Relaxed structures from a DFT study of interstitial Ni at the As core of the perfect 60° dislocation in GaAs (F-43m)

They can include metastable forms and reference structures, such as a clean host or a free molecule. Learned potentials proposed many of the starting structures, and made any amorphous part.

The defect in the dipole's cell (As288Ga288Ni, charge +1, net moment 1 μB), relaxed in r2SCAN:
577
Lattice="18.9511 -19.7375 -0.8986 22.6495 19.7375 0.508 0 0 16.0337" pbc="T T T"
As 24.827 -0.433 -0.225
As 23.019 -3.708 0.016
Ga 18.347 -2.877 0.005
Ga 25.325 -2.87 0.018
Ga 23.183 -6.171 0.144
As 16.108 -3.751 0.093
As 20.643 -16.857 0.209
Ga 23.019 -16.022 0.205
As 23.188 -13.556 0.236
As 25.607 -10.273 0.233
Ga 20.929 -9.451 0.224
As 20.876 -6.99 0.166
As 27.959 -6.92 0.21
Ga 16.271 -6.196 0.228
As 30.338 -3.435 0.191
As 11.175 -0.703 0.157
Ga 16.124 -16.034 0.268
As 16.277 -13.58 0.327
Ga 25.55 -12.763 0.253
Ga 18.58 -12.739 0.266
As 18.625 -10.283 0.268
Ga 27.953 -9.439 0.274
Ga 30.301 -5.991 0.275
Ga 14.069 -9.482 0.389
As 14.013 -7.056 0.395
Ga 11.631 -3.112 0.408
As 11.785 -10.288 0.512
Ga 32.877 -2.737 0.495
Ga 9.465 -6.403 0.612
As 7.151 -7.064 0.72
As 9.444 -4.02 0.734
As 40.424 -0.434 0.664
As 33.504 -0.317 0.738
Ga 35.914 0.446 0.694
As 36.463 2.869 0.838
Ga 5.148 -2.864 0.865
As 5.638 -0.434 1.045
Ga 1.193 0.446 1.048
Ga 32.141 3.97 1.008
Ga 34.446 7.042 0.961
Ga 8.012 0.363 1.055
As 8.803 2.743 1.133
As 29.905 3.111 1.144
As 32.133 6.359 1.06
Ga 27.563 7.07 1.24
Ga 29.81 10.267 1.161
Ga 11.353 3.457 1.286
As 11.314 6.003 1.259
Ga 13.655 6.927 1.334
As 13.657 9.446 1.279
As 27.518 9.489 1.256
Ga 25.324 13.586 1.337
Ga 25.449 3.742 1.413
As 18.41 6.156 1.412
As 25.314 6.186 1.353
Ga 20.717 6.985 1.405
As 20.67 9.445 1.377
Ga 16.003 10.274 1.352
Ga 22.973 10.28 1.351
As 23.022 12.737 1.379
As 16.063 12.761 1.356
Ga 18.423 13.558 1.397
As 25.486 16.039 1.414
As 16.264 2.843 1.473
As 23.215 2.86 1.507
Ga 18.57 3.692 1.497
As 18.619 16.023 1.458
Ga 20.992 16.866 1.465
As 14.451 -0.53 1.578
Ga 16.7 0.398 1.672
Ga 23.627 0.422 1.736
As 21.371 -0.44 1.754
As 28.277 -0.357 1.776
As 19.526 -3.715 2.029
Ga 21.802 -2.88 1.99
As 26.607 -3.656 2.066
Ga 14.946 -2.931 2.077
Ga 28.951 -2.77 2.124
Ga 30.271 0.905 2.068
Ga 19.536 -16.02 2.222
Ga 22.038 -12.731 2.241
As 22.093 -10.266 2.231
Ga 24.423 -9.452 2.227
As 17.424 -7.012 2.231
As 24.39 -6.976 2.165
Ga 19.703 -6.171 2.162
Ga 26.717 -6.136 2.189
As 17.201 -16.881 2.259
As 19.71 -13.561 2.263
Ga 15.183 -12.73 2.346
As 29.119 -10.316 2.298
Ga 17.486 -9.46 2.278
As 31.476 -6.886 2.31
As 15.201 -10.294 2.377
Ga 12.866 -6.283 2.421
As 12.756 -3.85 2.42
Ni 11.176 -1.075 2.409
Ga 10.638 -9.525 2.54
Ga 33.854 -6.121 2.456
As 34.014 -3.636 2.506
As 10.607 -7.123 2.6
Ga 36.451 -2.861 2.569
Ga 6.057 -6.23 2.748
As 36.97 -0.43 2.687
Ga 39.352 0.423 2.677
As 6.121 -3.8 2.844
Ga 8.416 -3.139 2.776
Ga 32.573 0.732 2.786
Ga 35.465 3.79 2.862
As 35.541 6.212 2.944
As 8.948 -0.763 2.999
As 2.267 -0.413 3.047
As 33.174 3.087 2.981
Ga 4.642 0.442 3.083
As 5.2 2.867 3.106
Ga 7.645 3.625 3.136
Ga 30.998 7.113 3.088
As 30.964 9.516 3.145
Ga 28.764 3.904 3.166
As 7.758 6.114 3.164
As 28.719 6.311 3.227
Ga 10.136 6.894 3.241
As 12.688 2.727 3.33
As 24.109 9.453 3.347
Ga 12.488 10.322 3.262
Ga 26.389 10.297 3.277
As 26.412 12.731 3.324
As 26.601 2.914 3.424
Ga 15.011 3.655 3.437
As 14.887 6.134 3.361
As 21.885 6.16 3.415
Ga 17.216 6.975 3.402
Ga 24.163 7.005 3.362
As 17.182 9.449 3.365
Ga 19.512 10.267 3.382
As 19.571 12.732 3.399
Ga 21.899 13.566 3.394
Ga 24.426 16.891 3.439
Ga 13.218 0.283 3.5
As 19.773 2.86 3.527
Ga 22.047 3.705 3.496
As 22.093 16.024 3.459
As 17.909 -0.442 3.726
Ga 20.171 0.414 3.716
Ga 27.047 0.498 3.727
As 24.827 -0.433 3.784
As 23.019 -3.707 4.025
Ga 18.346 -2.877 4.011
Ga 25.325 -2.869 4.027
As 16.107 -3.753 4.098
As 20.644 -16.857 4.218
Ga 23.022 -16.021 4.215
As 23.188 -13.556 4.245
As 25.607 -10.274 4.242
Ga 20.929 -9.451 4.233
As 20.876 -6.99 4.175
As 27.959 -6.92 4.218
Ga 16.272 -6.197 4.234
Ga 23.183 -6.171 4.153
As 30.338 -3.435 4.199
Ga 16.124 -16.034 4.276
As 16.277 -13.579 4.336
Ga 25.551 -12.763 4.263
Ga 18.58 -12.739 4.275
As 18.625 -10.283 4.277
Ga 27.953 -9.438 4.283
Ga 30.3 -5.991 4.283
Ga 14.07 -9.485 4.396
As 14.016 -7.059 4.404
Ga 11.629 -3.018 4.449
As 11.786 -10.288 4.52
Ga 32.877 -2.737 4.504
Ga 9.47 -6.364 4.633
As 11.207 -0.571 4.596
As 7.159 -7.047 4.731
As 40.426 -0.434 4.672
As 33.504 -0.316 4.747
Ga 35.914 0.447 4.702
As 9.452 -3.973 4.753
As 36.463 2.87 4.846
Ga 5.167 -2.856 4.881
Ga 32.141 3.97 5.017
Ga 34.446 7.042 4.969
As 5.754 -0.445 5.061
Ga 8.207 0.332 5.069
Ga 1.196 0.445 5.057
As 8.839 2.751 5.139
As 32.133 6.359 5.069
As 29.905 3.111 5.152
Ga 27.565 7.076 5.249
Ga 29.815 10.28 5.172
Ga 11.37 3.473 5.29
As 11.32 6.013 5.266
Ga 13.658 6.932 5.342
As 13.659 9.45 5.288
As 27.523 9.496 5.265
Ga 25.329 13.588 5.347
Ga 25.45 3.744 5.423
As 18.412 6.159 5.42
As 25.317 6.189 5.362
Ga 20.718 6.987 5.414
As 20.671 9.447 5.386
Ga 16.005 10.276 5.36
Ga 22.975 10.283 5.36
As 23.026 12.739 5.388
As 16.064 12.763 5.364
Ga 18.424 13.559 5.406
As 25.501 16.042 5.425
As 16.267 2.844 5.483
As 23.216 2.862 5.516
Ga 18.569 3.696 5.507
As 18.62 16.023 5.467
Ga 20.994 16.866 5.474
As 14.492 -0.529 5.595
Ga 16.718 0.403 5.696
Ga 23.626 0.423 5.745
As 21.368 -0.438 5.765
As 28.276 -0.357 5.784
As 19.523 -3.714 6.038
Ga 21.8 -2.879 5.999
As 26.606 -3.656 6.075
Ga 14.948 -2.928 6.086
Ga 28.951 -2.77 6.132
Ga 30.271 0.905 6.075
Ga 19.536 -16.019 6.229
Ga 22.038 -12.731 6.25
As 22.093 -10.266 6.239
Ga 24.423 -9.452 6.235
As 17.423 -7.011 6.24
As 24.39 -6.976 6.173
Ga 19.702 -6.169 6.171
Ga 26.717 -6.136 6.198
As 17.201 -16.881 6.267
As 19.71 -13.561 6.271
As 29.119 -10.316 6.306
Ga 17.485 -9.458 6.286
As 31.476 -6.885 6.319
Ga 15.182 -12.728 6.354
As 15.201 -10.293 6.385
Ga 12.869 -6.267 6.421
As 12.761 -3.847 6.417
Ga 10.639 -9.521 6.546
Ga 33.854 -6.12 6.464
As 34.014 -3.636 6.514
As 10.612 -7.119 6.606
Ga 36.45 -2.86 6.577
As 36.97 -0.43 6.694
Ga 39.352 0.424 6.684
Ga 6.068 -6.213 6.761
Ga 8.444 -3.101 6.812
Ga 32.572 0.732 6.794
As 6.146 -3.78 6.863
Ga 35.465 3.791 6.87
As 2.287 -0.415 7.045
As 33.174 3.087 6.989
As 35.541 6.213 6.952
As 9.034 -0.734 7.129
Ga 4.672 0.433 7.064
As 5.208 2.863 7.109
Ga 7.652 3.618 7.142
Ga 30.998 7.116 7.096
Ga 28.764 3.905 7.174
As 7.762 6.11 7.169
As 28.72 6.312 7.235
Ga 10.138 6.895 7.249
As 30.965 9.518 7.153
As 12.677 2.714 7.33
Ga 12.488 10.322 7.271
Ga 26.393 10.304 7.286
As 26.421 12.74 7.335
As 26.601 2.915 7.433
Ga 15 3.646 7.442
As 14.884 6.128 7.369
As 21.887 6.162 7.423
Ga 17.212 6.972 7.411
Ga 24.165 7.008 7.371
As 17.182 9.448 7.373
As 24.113 9.457 7.356
Ga 19.511 10.267 7.39
As 19.571 12.732 7.407
Ga 21.9 13.566 7.402
Ga 24.431 16.891 7.444
Ga 13.163 0.249 7.468
As 19.774 2.862 7.536
Ga 22.048 3.707 7.505
As 22.097 16.025 7.466
As 17.916 -0.441 7.746
Ga 20.175 0.417 7.733
Ga 27.047 0.499 7.736
As 24.827 -0.432 7.792
As 23.018 -3.707 8.033
Ga 18.344 -2.877 8.022
Ga 25.325 -2.869 8.035
As 16.106 -3.751 8.111
As 20.647 -16.858 8.223
Ga 23.025 -16.024 8.218
As 25.608 -10.275 8.249
Ga 20.928 -9.45 8.241
As 20.875 -6.989 8.183
As 27.959 -6.92 8.226
Ga 16.27 -6.194 8.244
Ga 23.183 -6.17 8.161
As 30.338 -3.435 8.208
Ga 16.124 -16.033 8.284
As 16.277 -13.579 8.343
As 23.19 -13.558 8.251
Ga 25.553 -12.766 8.267
Ga 18.579 -12.737 8.282
As 18.624 -10.281 8.286
Ga 27.953 -9.438 8.291
Ga 30.3 -5.991 8.292
Ga 14.069 -9.479 8.403
As 14.013 -7.054 8.409
Ga 11.642 -3.017 8.441
As 11.139 -0.644 8.404
As 11.785 -10.286 8.527
Ga 32.876 -2.737 8.511
Ga 9.471 -6.374 8.64
As 7.16 -7.051 8.74
As 40.432 -0.434 8.675
Ga 35.912 0.447 8.709
As 9.47 -3.99 8.764
As 33.502 -0.317 8.754
Ga 5.163 -2.857 8.893
As 36.463 2.869 8.854
Ga 32.141 3.971 9.025
Ga 34.446 7.044 8.977
As 5.709 -0.439 9.086
Ga 8.125 0.35 9.105
Ga 1.205 0.444 9.054
As 32.133 6.359 9.077
As 8.824 2.752 9.157
As 29.905 3.111 9.161
Ga 29.814 10.278 9.18
Ga 11.359 3.46 9.29
As 11.317 6.007 9.273
Ga 13.654 6.929 9.348
Ga 27.565 7.075 9.257
As 13.658 9.448 9.296
As 27.523 9.495 9.273
Ga 25.45 3.744 9.431
As 18.409 6.156 9.428
As 25.316 6.189 9.371
Ga 20.716 6.985 9.423
As 20.67 9.446 9.394
Ga 16.004 10.274 9.368
Ga 22.975 10.282 9.368
As 23.026 12.739 9.396
As 16.064 12.762 9.372
Ga 18.424 13.559 9.414
Ga 25.328 13.589 9.356
As 25.498 16.042 9.435
As 16.259 2.841 9.488
As 23.216 2.861 9.525
Ga 18.564 3.692 9.514
As 18.621 16.023 9.474
Ga 20.994 16.866 9.48
As 14.449 -0.537 9.585
Ga 16.682 0.395 9.695
As 21.373 -0.439 9.776
As 28.277 -0.357 9.792
Ga 23.629 0.424 9.755
As 19.523 -3.715 10.047
Ga 21.801 -2.88 10.008
As 26.606 -3.656 10.083
Ga 14.935 -2.927 10.096
Ga 28.951 -2.77 10.141
Ga 30.272 0.905 10.084
Ga 19.536 -16.019 10.235
As 22.093 -10.266 10.246
Ga 24.423 -9.452 10.242
As 17.422 -7.009 10.249
As 24.39 -6.976 10.18
Ga 19.702 -6.17 10.18
Ga 26.717 -6.136 10.206
As 17.201 -16.881 10.273
As 19.709 -13.561 10.278
Ga 22.038 -12.731 10.255
As 29.119 -10.317 10.315
Ga 17.484 -9.457 10.295
As 31.476 -6.886 10.327
Ga 15.182 -12.729 10.362
As 15.201 -10.293 10.391
Ga 12.869 -6.268 10.431
As 12.753 -3.854 10.419
Ga 33.854 -6.121 10.472
As 34.014 -3.636 10.522
Ga 10.639 -9.525 10.555
As 10.613 -7.125 10.615
Ga 36.45 -2.86 10.584
As 36.97 -0.43 10.7
Ga 39.351 0.424 10.686
Ga 6.07 -6.211 10.768
Ga 8.454 -3.097 10.809
Ga 32.573 0.732 10.803
As 6.154 -3.778 10.87
Ga 35.465 3.79 10.878
As 33.175 3.087 10.997
As 35.542 6.212 10.958
As 9.049 -0.73 11.12
As 2.265 -0.413 11.058
Ga 4.639 0.442 11.082
As 5.201 2.867 11.121
Ga 30.998 7.114 11.104
Ga 7.646 3.627 11.153
Ga 28.764 3.904 11.183
As 7.759 6.116 11.18
As 28.72 6.311 11.244
As 30.965 9.516 11.161
As 12.671 2.714 11.334
Ga 10.137 6.893 11.255
Ga 12.488 10.321 11.279
Ga 26.394 10.304 11.294
As 26.423 12.741 11.342
As 26.601 2.914 11.441
Ga 14.996 3.644 11.448
As 14.882 6.127 11.376
As 21.886 6.161 11.431
Ga 17.211 6.97 11.418
Ga 24.164 7.008 11.379
As 17.18 9.446 11.381
As 24.113 9.456 11.364
Ga 19.51 10.266 11.398
As 19.57 12.731 11.415
Ga 21.898 13.565 11.41
Ga 13.141 0.25 11.461
As 19.772 2.86 11.543
Ga 22.046 3.706 11.513
As 22.092 16.024 11.474
Ga 24.425 16.891 11.452
As 17.906 -0.443 11.741
Ga 20.168 0.415 11.736
Ga 27.049 0.498 11.745
As 24.829 -0.433 11.802
As 23.019 -3.708 12.042
Ga 18.341 -2.877 12.029
Ga 25.325 -2.869 12.044
As 16.101 -3.748 12.119
As 20.641 -16.857 12.231
Ga 23.018 -16.018 12.226
Ga 20.928 -9.451 12.249
As 20.875 -6.99 12.191
As 27.959 -6.92 12.235
Ga 23.183 -6.171 12.17
As 30.338 -3.435 12.216
Ga 16.124 -16.034 12.292
As 23.187 -13.553 12.26
Ga 25.55 -12.76 12.276
Ga 18.58 -12.739 12.291
As 18.624 -10.282 12.294
As 25.606 -10.271 12.257
Ga 27.953 -9.439 12.299
Ga 16.269 -6.192 12.254
Ga 30.301 -5.991 12.3
As 16.277 -13.579 12.352
Ga 14.071 -9.485 12.411
As 14.015 -7.061 12.414
Ga 11.643 -3.019 12.44
As 11.136 -0.646 12.424
As 11.787 -10.292 12.534
Ga 32.878 -2.737 12.52
Ga 9.47 -6.377 12.645
As 7.158 -7.053 12.747
As 40.417 -0.434 12.683
Ga 35.916 0.447 12.717
As 9.472 -3.991 12.766
As 33.505 -0.317 12.763
Ga 5.157 -2.858 12.894
As 36.463 2.87 12.862
Ga 32.141 3.969 13.033
Ga 34.446 7.039 12.985
As 5.693 -0.44 13.091
Ga 8.112 0.341 13.081
Ga 1.181 0.448 13.061
As 32.133 6.357 13.084
As 8.815 2.746 13.164
As 29.905 3.11 13.169
Ga 29.813 10.276 13.187
Ga 11.348 3.456 13.288
As 11.315 6.004 13.282
Ga 27.564 7.074 13.265
As 13.657 9.446 13.304
As 27.522 9.494 13.281
Ga 25.45 3.743 13.439
As 18.409 6.155 13.436
As 25.316 6.188 13.379
Ga 13.653 6.927 13.355
Ga 20.716 6.985 13.43
As 20.67 9.445 13.402
Ga 16.003 10.273 13.376
Ga 22.973 10.281 13.376
As 23.024 12.738 13.404
As 16.062 12.761 13.381
Ga 18.422 13.558 13.422
Ga 25.326 13.587 13.362
As 25.494 16.039 13.441
As 16.26 2.84 13.494
As 23.215 2.861 13.532
Ga 18.564 3.692 13.522
As 18.617 16.022 13.482
Ga 20.989 16.865 13.487
As 14.455 -0.535 13.584
Ga 16.691 0.394 13.695
As 21.369 -0.44 13.78
As 28.278 -0.358 13.801
Ga 23.626 0.422 13.761
Ga 21.8 -2.88 14.016
As 19.523 -3.715 14.054
As 26.607 -3.657 14.092
Ga 14.944 -2.922 14.111
Ga 28.952 -2.771 14.149
Ga 30.273 0.904 14.092
Ga 19.535 -16.02 14.246
As 24.39 -6.976 14.19
Ga 19.702 -6.17 14.188
Ga 26.718 -6.137 14.215
As 17.201 -16.881 14.283
As 19.71 -13.562 14.288
Ga 22.038 -12.731 14.266
As 22.093 -10.266 14.256
As 29.118 -10.319 14.323
Ga 17.484 -9.459 14.303
Ga 24.423 -9.452 14.252
As 17.422 -7.011 14.257
As 31.476 -6.887 14.335
Ga 15.182 -12.729 14.372
As 15.2 -10.293 14.403
Ga 12.871 -6.285 14.437
As 12.764 -3.867 14.412
Ga 33.854 -6.121 14.481
As 34.014 -3.636 14.531
Ga 10.639 -9.533 14.561
As 10.613 -7.134 14.617
Ga 36.45 -2.861 14.594
As 36.97 -0.43 14.711
Ga 39.351 0.424 14.701
Ga 6.065 -6.219 14.774
Ga 8.441 -3.12 14.805
Ga 32.575 0.732 14.811
As 6.14 -3.785 14.873
Ga 35.466 3.79 14.887
As 33.175 3.087 15.006
As 35.542 6.213 14.969
As 8.955 -0.728 15.136
As 2.244 -0.413 15.06
Ga 4.604 0.45 15.071
As 5.194 2.869 15.126
Ga 30.997 7.111 15.112
Ga 7.64 3.63 15.158
Ga 28.764 3.902 15.19
As 7.755 6.117 15.187
As 30.964 9.512 15.169
As 12.675 2.743 15.35
As 28.719 6.309 15.251
Ga 10.135 6.891 15.263
Ga 12.487 10.321 15.287
Ga 26.392 10.301 15.302
As 26.601 2.913 15.449
As 14.884 6.133 15.386
As 21.885 6.161 15.439
Ga 17.215 6.972 15.427
Ga 24.164 7.006 15.387
As 17.181 9.447 15.389
As 24.111 9.455 15.372
Ga 19.51 10.266 15.407
As 19.569 12.73 15.423
As 26.418 12.738 15.35
Ga 21.896 13.564 15.418
Ga 13.257 0.329 15.49
Ga 15.013 3.655 15.459
Ga 22.047 3.706 15.521
As 22.088 16.023 15.482
Ga 24.419 16.889 15.457
As 19.772 2.86 15.55
As 17.908 -0.443 15.747
Ga 20.17 0.415 15.743
Ga 27.048 0.498 15.752
